Mo(110) (clean), band of the antisymmetric C-H stretch of CH3 bonded to three Mo (the lower in wavenumber of 2 such; one mode per cell) at the reacting site before the step Me* + H* → CH4 (earlier: CH4 dissociates at a bond to H), A_cell = 1.1 nm² by GGA-PBEsol (remark: not checked against measurements) -> IR band intensity per simulation cell (electric field along the surface normal) 0.0 km/mol
InGaZnO4 in a low-density amorphous state at 5.24 g/cm³, O atom (bonded to 1 In, 1 Ga and 2 Zn; 3.11 Å from the defect) at an O vacancy holding one H (charge -1; as H on metal; the missing O was bonded to 2 In and 1 Zn; nearest metals In at 1.5 Å, In at 1.8 Å, Zn at 2.1 Å, Ga at 3.3 Å and Zn at 3.5 Å) by HSE06 on r2SCAN geometries (remark: such values missed their lab check; a learned potential made the glass; it may ionize in a larger cell; metals trap two of the electrons, and in HSE06 such forms are almost never as stable as charge +1) -> NQCC C_Q for ¹⁷O 1.72 MHz
monoclinic zirconium oxide, strontium-on-zirconium substitution next to fluorine at an interstitial site (Sr_Zr–F_i), charge -3, atom: F with 3 Zr at 2.23 to 2.80 Å, 8 O at 2.39 to 2.85 Å and 1 Sr at 2.49 Å, part of the defect by r2SCAN ΔSCF (remark: such values missed their lab check, which had only other elements) -> F 1s core-level binding energy shift relative to substitutional F on the O site in charge state +1 -2.17 eV, initial-state F 1s binding-energy shift with respect to the F_O defect with charge +1 -2.05 eV, core-hole screening contribution to the F 1s binding-energy shift with respect to substitutional F_O with charge +1 -0.12 eV
a-GaZnO (Ga:Zn = 5:1), O atom (bonded to 3 Ga at 1.84 to 1.90 Å), melt-quench model no. 5, without defects by r2SCAN meta-GGA (remark: such values missed their lab check; a learned potential made the glass) -> NQCC C_Q for ¹⁷O 5.83 MHz, EFG asymmetry parameter η 0.40
reaction Cu(CH3CH(CH2)CH3)* + H* → Cu* + CH3CH(CH3)CH3* on Al/Cu-terminated θ-CuAl2(101) by RPBE//rev-vdW-DF2 (remark: this method puts whole depositions too far uphill; a bond is so stretched that an adsorbate may be little more than its pieces) -> ΔE_rxn (species adsorbed separately) -0.81 eV
diamond cubic elemental silicon, gold on a lattice site next to selenium on a lattice site (Au_Si–Se_Si), charge 0, spin 1/2, about Cs symmetry, nucleus: Si with 4 Si at 2.35 to 2.36 Å, 5.82 Å from the atom with the most spin, mean of 2 alike by HSE06 hybrid DFT (remark: sensitive to the k-mesh; the isotropic part lacks core polarization) -> weakest principal silicon-29 hyperfine coupling -8.76 MHz, ²⁹Si hyperfine parameter A2 (principal values ordered by magnitude) -9.02 MHz, largest-magnitude principal component of A(²⁹Si) -14.7 MHz
Ru(0001) (clean surface), Si atom (bonded to 4 Br) of intact adsorbed SiBr4, at a coverage of 0.99/nm² by r2SCAN ΔSCF on r2SCAN+rVV10 geometries (remark: not checked against measurements; at best metastable, as a reacted form is lower) -> Si 2p3/2 BE shift from Si with 4 bonded Br neighbors in SiBr4 vapor (WF of the adsorbate-free surface added) -2.88 eV, silicon 2p3/2 chemical shift (initial-state part, relative to silicon bonded to 4 Br in SiBr4 vapour, after adding the work function of the surface without adsorbates) 0.65 eV, final-state (FS) term of the Si 2p3/2 CLS (ref. Si bound to 4 Br in SiBr4 gas, adsorbate-free surface WF added) -3.53 eV
wurtzite gallium mononitride, arsenic-on-nitrogen substitution next to an iron-on-gallium substitution (As_N–Fe_Ga), charge +1, spin 2, about C3v symmetry, nucleus: Ga with 3 N at 1.92 to 1.93 Å and 1 As at 2.32 Å, 3.83 Å from the atom with the most spin, mean of 3 alike by PBEsol on HSE06 geometries (remark: may be spin-contaminated; the isotropic part lacks core polarization) -> Fermi contact term for ⁶⁹Ga 5.90 MHz, anisotropic part (A∥ − a_iso)/2 of the ⁶⁹Ga hyperfine interaction 2.03 MHz
Al (aluminium) [Fm-3m], diffusion of interstitial phosphorus by RPBE on rescaled r2SCAN geometries (remark: not checked against measurements; the barrier differs much at the rougher settings that chose the path) -> Em (3D diffusion, without ZPE) 0.10 eV, energy barrier to diffusion in 3D with zero-point vibrational energy from r2SCAN 0.09 eV
Ag/V(110), single adatom at a close-packed step by transition-state theory on RPBE with PBEsol's prefactor (remark: the same calculation in r2SCAN+rVV10 missed its lab check on barriers) -> rate constant k(25 °C) per path for hops along the step's lower edge 3.5e+09 s⁻¹, rate constant k(100 °C) per path for hops along the step's lower edge 1.2e+10 s⁻¹, rate constant k(250 °C) per path for hops along the step's lower edge 4.9e+10 s⁻¹
additional Cl atom adsorbed on the Si-terminated (112) surface of tetragonal WSi2 carrying 4.8 preadsorbed Cl per nm², lateral cell area: 1.24 nm² by optB88-vdW//rev-vdW-DF2 (remark: the same calculation in rev-vdW-DF2 missed its lab check on clean surfaces; the surface itself rearranges) -> Ead (negative = bound) -3.07 eV, change in adsorption energy relative to the clean surface (positive = weaker binding) 0.73 eV
gaseous BMe3(PH3), name: trimethyl(phosphine)boron by binary-encounter-Bethe (BEB) theory on G0W0 levels//ωB97X-D3(BJ) (remark: this method missed its lab check) -> peak total electron-impact ionisation cross-section 17.6 Å²